Compound  Symmetry  Theory  Energy of mixing from HgCdSeTe and HgCdSeS in the Pmm2 structure [meV/atom]
orthorhombic ordered Hg0.5Cd0.5Se0.5Te0.25S0.25  Cmm2  MACE-MPA-0+D3(BJ) (machine-learned potential)  8.590